Simulation summary

compound & symmetry & case & measured & method & remark & result \\
\hline
O$_{2}$SnZn & Imma, No. 74 & external pressure of 2 GPa & - & HSE06@PBE & - & theoretical electronic band gap 1.93 eV \\
Ge$_{2}$La$_{2}$Mn$_{3}$Si$_{4}$ & Cmcm, No. 63 & - & - & DFT-PBE & - & lattice parameter a 5.687 Å; b 25.54 Å; c-axis lattice parameter 5.676 Å \\
germanium carbide (GeC) & R$\bar{3}$m, No. 166 & - & - & DFT (LDA) & - & electron effective mass 0.30 m₀ \\
ordered Hf$_{0.5}$Ti$_{0.5}$O$_{2}$ & P$\bar{3}$m1, No. 164 & - & - & SevenNet-0 (machine-learned potential) & - & V/N 27.4 Å3/atom \\
FeInMg$_{4}$ & Cmcm, No. 63 & - & - & DFT-PBE & - & lattice parameter a 5.857 Å; b 9.814 Å; c-axis lattice parameter 8.671 Å \\
O$_{4}$SnTe & Cmmm, No. 65 & - & - & DFT-PBEsol & - & lattice parameter a 6.957 Å; b 6.973 Å; c-axis lattice parameter 3.300 Å; ρ 6.437 g cm⁻³; ⟨d$_{NN}$⟩ 2.098 Å \\
ordered InGa$_{0.5}$Al$_{0.5}$Se$_{3}$ & R3, No. 146 & - & - & MACE-MPA-0 (machine-learned potential) & - & G$_{H}$ 14.39 GPa; Young's modulus (Voigt–Reuss–Hill average) 40.02 GPa; elastic stiffness c11 94.09 GPa; elastic stiffness c12 61.27 GPa; elastic stiffness c13 37.89 GPa; elastic stiffness c33 91.20 GPa \\
rutile titania & - & - & smallest direct gap 3.2 eV (rutile) & B3LYP & - & theoretical lowest direct bandgap 3.591 eV \\
fluorite zirconium oxide & - & external pressure of 2.5 GPa & ZrO2 (cubic fluorite, Fm-3m) at ambient pressure: band gap 5.8 eV (indirect) & HSE06@PBE & - & theoretical electronic band gap 5.35 eV \\
BCInO & - & two-dimensional structure & - & DFT-PBEsol & doubtful & electron affinity (EA) 6.62 eV \\
ordered HgSe$_{0.5}$Te$_{0.5}$ & P3m1, No. 156 & - & - & DFT-PBE & without LO-TO splitting & ω$_{max}$(Γ) 147 cm-1 \\
Br$_{6}$Cs$_{2}$InSc & Fm$\bar{3}$m, No. 225 & - & - & DFT-PBEsol & - & ρ 4.065 g cm⁻³; ⟨d$_{NN}$⟩ 2.953 Å; lattice parameter a 11.39 Å; average distance from the Sc site to its 6 nearest neighbors 2.628 Å \\